When Li3VOF5 (P1) is calculated with BEEF-vdW, the maximum local spin moment is 1.005 μ_B.
As measured, FeBiO3 (R3c) has an ordered moment of 3.8 μB (for Fe, approximate). We ran mBJ on rhombohedral FeBiO$_3$ and found that its maximum local spin moment is 4.002 μ_B.
We ran r2SCAN+rVV10 on the (010) surface of Ca2CrNbO6 (P21/c) (11.0 Å film) (remark: not the ground state) and found that its maximum local spin moment is 2.494 μ_B.
When Ga at the Sn position in Nb$_2$Sn$_2$O$_7$ (C2/m, no. 12) (12.5% Ga) is calculated with HSE06 (remark: doubtful: differences from other cells or methods may come from unequal k-meshes, smearings or other settings), the maximum local spin moment is 0.208 μ_B.